Calculated properties

Rb₂Li₂Cd₂Se₃S (space group C2, monoclinic) by PBEsol => lowest zone-center optical phonon frequency (negative if imaginary) 48.13 cm-1, ⟨ε∞⟩ 5.131, direction-averaged n(0) 2.265
HfSn₃Zr₄N₂ (space group Fmmm, orthorhombic) by PBEsol (remark: without LO-TO splitting) => ω_max(Γ) 568 cm-1
Cu₂CdGeS₂Se₂ (space group C2, monoclinic) by optB88-vdW (remark: doubtful: the gap is so narrow that the bands may be crossed or inverted) => computed minimum vertical band gap 0.104 eV
WRu₃ (space group P4/mmm, tetragonal) by rev-vdW-DF2 => θD from the mean sound velocity 457.9 K
MoNiCu (space group I4mm) by HSE06 => average DOS within approximately ±0.2 eV of the Fermi level 0.465 states/eV per atom, mean Fermi velocity ⟨vF⟩ 6.113 10⁵ m/s, G_Hill 90.90 GPa, isotropic Young's modulus in the Voigt–Reuss–Hill (VRH) scheme 237.9 GPa, C11 372.0 GPa, C12 122.9 GPa
Au₃Ag (space group I4/mmm, tetragonal) by r2SCAN+D3(BJ) => average volume per atom 17.1 Å3/atom
K3PbSe3 (space group C2/m) by PET-MAD-S 1.6 (machine-learned potential) => θD from the mean sound velocity 143.7 K
CsH₂As (space group C2, monoclinic) by r2SCAN+D4 => lowest zone-center optical phonon frequency (negative if imaginary) 50.18 cm-1, ⟨ε∞⟩ 3.790, direction-averaged n(0) 1.947
Ti2IrN (space group R-3m) by r2SCAN => intrinsic resistivity at 300 K 27.2 uOhm cm
TiNi₂ (space group Fd3̄m, cubic), +1.6% uniaxial strain along [001], other dimensions held by PBEsol => lowest zone-center optical phonon frequency (negative if imaginary) -38.10 cm-1
lead diselenide (space group I4/mcm, tetragonal), -0.75% uniaxial strain along [100] by PET-OMAD-S (machine-learned potential) => average volume per atom 26.2 Å3/atom
Ti₄TaV₃Mn₂ (space group Amm2, orthorhombic), +1% uniaxial strain along [100] by PBEsol => average DOS within approximately ±0.2 eV of the Fermi level 1.491 states/eV per atom
In₂Ga₂Al₃P₇ (space group R3m, rhombohedral) by r2SCAN+rVV10 => computed energy band gap 1.37 eV
SrRhO₃ (space group Imma, orthorhombic) by AM05 => computed energy band gap 0.00 eV
beryllium sulfide (space group P3̄m1, trigonal), on the lattice of BeSe by r2SCAN+D3(BJ) => computed minimum vertical band gap 4.938 eV
Tl2HSeBr (space group P21/m) by PBEsol => directional harmonic mean hole mass ⟨1/mh*⟩⁻¹ 0.527 mₑ, highest Gamma-point phonon wavenumber of the calculated cell 2206 cm-1